Computed values

Ca diffusion by exchange with a vacancy in cubic Mo3Al (space group Pm-3n) (substitutional on the Mo site, paired with a Mo vacancy, chemical potentials limited by the elemental phases or spontaneous vacancy formation, competing compounds neglected) was studied in PBEsol on r2SCAN geometries (remark: the same calculation in r2SCAN missed its lab check; an upper bound; diffusion in real samples may be far faster), where its activation energy of diffusion with equilibrium vacancies, Mo-rich equals 6.07 eV and its activation energy of diffusion with equilibrium vacancies, Al-rich equals 5.75 eV. V migration by the vacancy mechanism in Ti5Si3 (space group P63/mcm) (on Ti's site, paired with a vacancy of Ti, rich limits set by the pure elements or spontaneous vacancies, ignoring other compounds) was studied in r2SCAN (remark: this method missed its lab check; diffusion in real samples may be far faster), where its activation energy of diffusion with equilibrium vacancies, Ti-rich equals 6.02 eV and its activation energy of diffusion with equilibrium vacancies, Si-rich equals 4.71 eV. Within r2SCAN, Rh migration by the vacancy mechanism in Ag (space group Fm-3m) (on Ag's site, paired with a vacancy of Ag) (remark: this method missed its lab check on differences between solutes) is found to have a diffusion activation energy at the equilibrium vacancy concentration of 2.10 eV and a Q at fixed vacancy concentration of 1.26 eV. Within optB86b-vdW on r2SCAN geometries, Rh diffusion by exchange with a vacancy in trigonal divanadium nitride (space group P-31m) (substitutional on the V site, paired with a V vacancy, chemical potentials limited by the elemental phases or spontaneous vacancy formation, competing compounds neglected) (remark: the same calculation in r2SCAN missed its lab check; diffusion in real samples may be far faster) is found to have an activation energy of diffusion with equilibrium vacancies, V-rich of 5.11 eV and an activation energy of diffusion with equilibrium vacancies, N-rich of 3.47 eV. Zn diffusion by exchange with a vacancy in tetragonal dititanium nitride (space group P4_2/mnm) (substitutional on the Ti site, paired with a Ti vacancy, chemical potentials limited by the elemental phases or spontaneous vacancy formation, competing compounds neglected) was studied in optB86b-vdW on r2SCAN geometries (remark: the same calculation in r2SCAN missed its lab check; diffusion in real samples may be far faster), where its activation energy of diffusion with equilibrium vacancies, Ti-rich equals 5.77 eV and its activation energy of diffusion with equilibrium vacancies, N-rich equals 3.60 eV. Within r2SCAN, Si diffusion by exchange with a vacancy in hexagonal hafnium (space group P6_3/mmc) (on the Hf sublattice, in a pair with one Hf vacancy) (remark: this method missed its lab check on differences between solutes) is found to have a diffusion activation energy at the equilibrium vacancy concentration of 3.43 eV and a Q at fixed vacancy concentration of 0.91 eV. Ti migration by the vacancy mechanism in HfC (space group Fm-3m) (on Hf's site, paired with a vacancy of Hf, rich limits set by the pure elements or spontaneous vacancies, ignoring other compounds) was studied in optB86b-vdW on r2SCAN geometries (remark: the same calculation in r2SCAN missed its lab check; a lower path may be missing; diffusion in real samples may be far faster), where its activation energy of diffusion with equilibrium vacancies, Hf-rich equals 13.40 eV and its activation energy of diffusion with equilibrium vacancies, C-rich equals 11.99 eV. Ag migration by the vacancy mechanism in Ni2Al3 (space group P-3m1) (on Al's site, paired with a vacancy of Al, rich limits set by the pure elements or spontaneous vacancies, ignoring other compounds) was studied in PBEsol on r2SCAN geometries (remark: the same calculation in r2SCAN missed its lab check; an upper bound; diffusion in real samples may be far faster), where its activation energy of diffusion with equilibrium vacancies, Ni-rich equals 2.75 eV and its activation energy of diffusion with equilibrium vacancies, Al-rich equals 3.79 eV. Within PBEsol on r2SCAN geometries, Cu diffusion by exchange with a vacancy in orthorhombic rhodium silicide (space group Pnma) (Rh sublattice, paired with V_Rh, lattice parameters b < a < c, rich limits at the elemental references or the onset of spontaneous vacancy formation, other compounds not considered) (remark: the same calculation in r2SCAN missed its lab check; an upper bound; diffusion in real samples may be far faster) is found to have an activation energy of diffusion with equilibrium vacancies, Rh-rich of 5.50 eV and an activation energy of diffusion with equilibrium vacancies, Si-rich of 3.73 eV. Sb diffusion by exchange with a vacancy in cubic ruthenium monosilicide (space group Pm-3m) (substitutional on the Si site, paired with a Si vacancy, chemical potentials limited by the elemental phases or spontaneous vacancy formation, competing compounds neglected) was studied in RPBE on r2SCAN geometries (remark: the same calculation in r2SCAN missed its lab check; diffusion in real samples may be far faster), where its activation energy of diffusion with equilibrium vacancies, Ru-rich equals 2.03 eV and its activation energy of diffusion with equilibrium vacancies, Si-rich equals 2.50 eV. Within r2SCAN, Rh migration by the vacancy mechanism in NbAl3 (space group I4/mmm) (on Al's site, paired with a vacancy of Al, rich limits set by the pure elements or spontaneous vacancies, ignoring other compounds) (remark: this method missed its lab check; diffusion in real samples may be far faster) is found to have an activation energy of diffusion with equilibrium vacancies, Nb-rich of 3.69 eV and an activation energy of diffusion with equilibrium vacancies, Al-rich of 4.33 eV. Within RPBE on r2SCAN geometries, Sb migration by the vacancy mechanism in Mo3Si (space group Pm-3n) (on Mo's site, paired with a vacancy of Mo, rich limits set by the pure elements or spontaneous vacancies, ignoring other compounds) (remark: the same calculation in r2SCAN missed its lab check; an upper bound; diffusion in real samples may be far faster) is found to have an activation energy of diffusion with equilibrium vacancies, Mo-rich of 3.32 eV and an activation energy of diffusion with equilibrium vacancies, Si-rich of 2.92 eV. Mg diffusion by exchange with a vacancy in hexagonal Ta2AlC (space group P6_3/mmc) (on the Al sublattice, in a pair with one Al vacancy) was studied in PBEsol on r2SCAN geometries (remark: the same calculation in r2SCAN missed its lab check; diffusion in real samples may be far faster), where its Ea for diffusion, equilibrium cv, vs. bulk Al equals 3.88 eV. Within RPBE on r2SCAN geometries, Ge diffusion by exchange with a vacancy in cubic rhodium aluminide (space group Pm-3m) (substitutional on the Al site, paired with an Al vacancy, chemical potentials limited by the elemental phases or spontaneous vacancy formation, competing compounds neglected) (remark: the same calculation in r2SCAN missed its lab check; an upper bound; diffusion in real samples may be far faster) is found to have an activation energy of diffusion with equilibrium vacancies, Rh-rich of 1.68 eV and an activation energy of diffusion with equilibrium vacancies, Al-rich of 3.26 eV. In diffusion by exchange with a vacancy in hexagonal molybdenum phosphide (space group P-6m2) (substitutional on the Mo site, paired with a Mo vacancy, chemical potentials limited by the elemental phases or spontaneous vacancy formation, competing compounds neglected) was studied in optB86b-vdW on r2SCAN geometries (remark: the same calculation in r2SCAN missed its lab check; a structure wasn't relaxed in its final electronic state; a saddle isn't fully relaxed; diffusion in real samples may be far faster), where its activation energy of diffusion with equilibrium vacancies, Mo-rich equals 5.80 eV and its activation energy of diffusion with equilibrium vacancies, P-rich equals 4.43 eV. Au diffusion by exchange with a vacancy in cubic OsAl (space group Pm-3m) (substitutional on the Al site, paired with an Al vacancy, chemical potentials limited by the elemental phases or spontaneous vacancy formation, competing compounds neglected) was studied in PBEsol on r2SCAN geometries (remark: the same calculation in r2SCAN missed its lab check; a lower, disordered structure isn't counted; an upper bound; diffusion in real samples may be far faster), where its activation energy of diffusion with equilibrium vacancies, Os-rich equals 6.04 eV and its activation energy of diffusion with equilibrium vacancies, Al-rich equals 6.75 eV. Rh diffusion by exchange with a vacancy in cubic gold (space group Fm-3m) (on the Au sublattice, in a pair with one Au vacancy) was studied in optB86b-vdW on r2SCAN geometries (remark: the same calculation in r2SCAN missed its lab check on differences between solutes), where its diffusion activation energy at the equilibrium vacancy concentration equals 2.01 eV and its Q at fixed vacancy concentration equals 1.39 eV. Y diffusion by exchange with a vacancy in cubic ScAl (space group Pm-3m) (Y on an Al site next to an Al vacancy, the lowest-energy complex having Y shifted to Sc's site, μ limits set by elemental references or spontaneous vacancies, other phases excluded) was studied in RPBE on r2SCAN geometries (remark: the same calculation in r2SCAN missed its lab check; the whole cell distorts, so it may depend on the cell's size; an upper bound; diffusion in real samples may be far faster), where its activation energy of diffusion with equilibrium vacancies, Sc-rich equals 2.60 eV and its activation energy of diffusion with equilibrium vacancies, Al-rich equals 3.47 eV. Pd diffusion by exchange with a vacancy in cubic niobium carbide (space group Fm-3m) (substitutional on the Nb site, paired with a Nb vacancy, chemical potentials limited by the elemental phases or spontaneous vacancy formation, competing compounds neglected) was studied in optB86b-vdW on r2SCAN geometries (remark: the same calculation in r2SCAN missed its lab check; diffusion in real samples may be far faster), where its activation energy of diffusion with equilibrium vacancies, Nb-rich equals 7.52 eV and its activation energy of diffusion with equilibrium vacancies, C-rich equals 7.39 eV. Ni diffusion by exchange with a vacancy in orthorhombic zirconium disilicide (space group Cmcm) (on Si's site, paired with a Si vacancy, axes c < a < b, rich limits from the pure elements or spontaneous vacancy formation, competing phases ignored) was studied in PBEsol on r2SCAN geometries (remark: the same calculation in r2SCAN missed its lab check; diffusion in real samples may be far faster), where its activation energy of diffusion with equilibrium vacancies, Zr-rich equals 1.35 eV and its activation energy of diffusion with equilibrium vacancies, Si-rich equals 2.49 eV. Within RPBE on r2SCAN geometries, Cd migration by the vacancy mechanism in Ti3SiC2 (space group P63/mmc) (on Si's site, paired with a vacancy of Si) (remark: the same calculation in r2SCAN missed its lab check; diffusion in real samples may be far faster) is found to have an Ea for diffusion, equilibrium cv, vs. bulk Si of 2.74 eV. Vanadium diffusion by exchange with a vacancy in hexagonal hafnium diboride (space group P6/mmm) (substitutional on the Hf site, paired with a Hf vacancy, chemical potentials limited by the elemental phases or spontaneous vacancy formation, competing compounds neglected) was studied in optB86b-vdW on r2SCAN geometries (remark: the same calculation in r2SCAN missed its lab check; may not be converged with the cell's size; diffusion in real samples may be far faster), where its activation energy of diffusion with equilibrium vacancies, Hf-rich equals 10.39 eV and its activation energy of diffusion with equilibrium vacancies, B-rich equals 7.26 eV. Ag diffusion by exchange with a vacancy in hexagonal osmium (space group P6_3/mmc) (on the Os sublattice, in a pair with one Os vacancy) was studied in RPBE on r2SCAN geometries (remark: the same calculation in r2SCAN missed its lab check on differences between solutes), where its diffusion activation energy at the equilibrium vacancy concentration equals 5.48 eV and its Q at fixed vacancy concentration equals 2.41 eV. Within PBEsol on r2SCAN geometries, Bi diffusion by exchange with a vacancy in hexagonal titanium diboride (space group P6/mmm) (substitutional on the Ti site, paired with a Ti vacancy, chemical potentials limited by the elemental phases or spontaneous vacancy formation, competing compounds neglected) (remark: the same calculation in r2SCAN missed its lab check; may not be converged with the cell's size; an upper bound; diffusion in real samples may be far faster) is found to have an activation energy of diffusion with equilibrium vacancies, Ti-rich of 10.52 eV and an activation energy of diffusion with equilibrium vacancies, B-rich of 7.13 eV.